Calculated properties

| formula | case | functional | remark | result |
|---|---|---|---|---|
| interstitial Sn in organosilicate glass (SiCOH) where methyl groups number one-third of the Si atoms | charge state 0, ground-state site in each structural model, averaged over models | r2SCAN meta-GGA | this method missed its lab check; the glass is a bond-switching model | d_min(Sn–X), X = any neighbouring atom 1.77 Å |
| hydroxylated bixbyite In2O3(111) surface with a bridging OH density of 3.4 nm⁻² | reaction OH* + tBuOH → OtBu* + H2O (surface group's replacement), periodic surface cell, 1.78 nm² | transition-state theory on HSE06-D3(BJ)//r2SCAN+rVV10 | not checked against measurements; the barrier may be largely the molecule's release from another site; the product isn't quite the equation's; the products lie above the transition state | log10(k/s⁻¹) from the adsorbed state at 100 °C 10.0; log10(k/s⁻¹) from the adsorbed state at 200 °C 10.5; log10(k/s⁻¹) from the adsorbed state at 300 °C 10.9; log10(k/s⁻¹) from the adsorbed state at 400 °C 11.2 |
| In-Zn-O in the amorphous phase (In:Zn at. ratio 1:5) | metal with a share of the trapped electrons at an O vacancy (charge 0) | LAK ΔSCF on r2SCAN geometries | not checked against measurements; a learned potential made the glass; some sites may ionize in a larger cell; some sites include a lasting rearrangement of the glass | avg. ΔBE(Zn 2p) (29 Zn sites, vs. mean Zn BE of the defect-free film) 0.03 eV; minimum Zn 2p core-level binding-energy shift over 29 Zn sites (relative to the Zn mean in the defect-free film) -0.52 eV; E_b(Zn 2p, highest of 29 Zn sites) − E_b(Zn 2p, defect-free film mean) 0.73 eV; 1-standard-deviation spread of the Zn 2p XPS chemical shift over the 29 sites at which that atom is zinc 0.33 eV; avg. ΔBE(Zn 2p) (4 sites bonded to 2 O, vs. mean Zn BE of the defect-free film) 0.54 eV; avg. ΔBE(Zn 2p) (25 sites bonded to 3 O, vs. mean Zn BE of the defect-free film) -0.05 eV |
| the reaction Al(N(CH3)2)3* → Al(N(CH3)2)2* + N(CH3)2* on Al/Sc-terminated Al3Sc(111) precovered with 2.5 (Cp) per nm² | 2.03 nm² cell | r2SCAN+rVV10//rev-vdW-DF2 | the same calculation in rev-vdW-DF2 missed its lab check on clean surfaces' barriers; the surface itself rearranges | reaction barrier measured from the adsorbed reactant 0.86 eV; E_TS relative to the gas-phase reactant -0.32 eV; coverage-induced shift of the transition-state energy from its clean-surface value, both relative to the gas phase 1.30 eV |